First-principles data

With r2SCAN, we obtain for a neutral Pd vacancy (V_Pd) in tetragonal PtPdSi (#119) (24-atom cell) an average DOS within approximately ±0.4 eV of the Fermi level of 0.374 states/eV per atom. Calculations on hexagonal W3Ru3AlSi2 (#189) with r2SCAN yield an average DOS within approximately ±0.4 eV of the Fermi level of 0.765 states/eV per atom.